DFT results

We ran DFT-HSE06 on orthorhombic In₃AlAs₃Sb [Pmm2] (under 0.5 GPa pressure) and found that its theoretical Eg (direct) is 0.560 eV.

We ran PET-OMat-S (machine-learned potential) on trigonal MgZn₅S₃Se₃ [P3m1] (remark: without LO-TO splitting) and found that its ω_max(Γ) is 363 cm^-1.

When Na2Pb2S3 [C2/m] (+1.5% uniaxial strain along [001]) is calculated with optB88-vdW, the theoretical Eg (direct) is 1.336 eV.

When orthorhombic Y₂MnFe₃Al₄C₂ [Fmmm] is calculated with vdW-DF-cx, the mean density of states in a window of roughly ±0.4 eV centred on EF is 0.629 states/eV per atom.

When tetragonal NiAuSn₄ [P4/mmm] is calculated with DFT-HSE06, the ΔHf is -0.1 eV/atom.

When MgCdO2 [R3m] is calculated with PBEsol+D3(BJ), the average electron effective mass is 0.19 m0.

When tetragonal Mg₄NiCu [I422] is calculated with BEEF-vdW (remark: doubtful), the mean density of states in a window of roughly ±0.2 eV centred on EF is 0.511 states/eV per atom.

We ran PET-OMat-S (machine-learned potential) on monoclinic VSeTe [C2/m] (remark: doubtful: it relaxed to a cell whose proportions differ from the given one's by over 8%) and found that its minimum optical phonon frequency ω_min at the Γ point (imaginary modes negative) is 73.58 cm^-1.